Task: estimate the PET-OMat-S (machine-learned potential) result for FePd2Cu in I4/mmm.
Answer: E_form -0.11 eV per atom